Calculated properties

Task: estimate the r²SCAN+rVV10 result for C3H8MgN2O6 [P212121].
Answer: formation energy -0.96 eV per atom

Task: estimate the r²SCAN+U+rVV10 result for CsMgMn2I8 [R-3].
Answer: states at Fermi level with spin-orbit coupling 0.56 per eV per atom

Q: What does r²SCAN+rVV10 give for CsHgBr [Fmmm]?
A: The hole mass (along a) is 0.23 m_e, the hole mass (along b) is 0.33 m_e and the hole mass (along c) is 11 m_e.

Task: estimate the r2SCAN result for BaCo2Ga6Al3 [P6/mmm].
Answer: states at the Fermi level 0.12 per eV per atom